With DFT (PBE), we obtain for iron diantimonide (010) (space group Pnnm) (16.3 Å film) a theoretical electronic band gap of 0.00 eV. Measurements on bulk FeSb2 (Pnnm) find a band gap of 0.05 eV.
With SevenNet-0 (machine-learned potential), we obtain for Cu2ScGaO4 (space group P-3m1) an arithmetic mean of the Voigt and Reuss shear moduli of 37.61 GPa, a Young's modulus (Voigt–Reuss–Hill average) of 103.3 GPa, an elastic constant C11 of 178.6 GPa, an elastic constant C12 of 82.15 GPa, an elastic constant C13 of 97.85 GPa and an elastic constant C33 of 393.4 GPa.
With r²SCAN+rVV10, we obtain for a sheet of WMoSeTe3 (space group Pm) (3 layers) a theoretical electronic band gap of 0.71 eV.
With DFT (PBEsol), we obtain for ordered Ga0.5Al0.5P (11-20) (space group P3m1) (9.7 Å film) an IP of 5.58 eV.
Calculations on WPb2 (0001) (space group P6222) (7.6 Å film) with DFT (PBE) yield a surface energy σ of 0.59 J m⁻².
With PBEsol+D3(BJ), we obtain for Se substituting for Cl (site 2 of 3) in Cs6Cl5Br (space group Cmmm) (10% Se) a theoretical largest spacing between adjacent energy levels near the Fermi level of 4.040 eV and a theoretical electronic gap between occupied and empty levels of 0.000 eV.
With DFT (PBEsol), we obtain for the (010) surface of Bi3SbS3Te3 (space group Cm) (6.3 Å film) a theoretical E_g^dir of 1.023 eV.
Calculations on the (11-20) surface of CuInO2 (space group R3m) (5.1 Å film) with PW91 yield an electron work function of 4.68 eV.
With Stillinger-Weber (force field), we obtain for Cd3Zn2S2Se3 (010) (space group Cm) (8.3 Å film) a surface energy σ of 0.89 J m⁻².
Calculations on a neutral Te-on-Ir antisite in IrTe2 (space group Pa-3) (24-atom cell, Te-rich) with MACE-MPA-0 (machine-learned potential) yield a formation energy of 2.49 eV.
Calculations on HfTi4VN6 (space group P3m1) with PET-MAD-S 1.6 (machine-learned potential) yield a formation enthalpy of -1.84 eV/atom.
With revPBE, we obtain for FeCo4 (110) (space group I4/mmm) (3.5 Å film) an electron work function of 4.14 eV.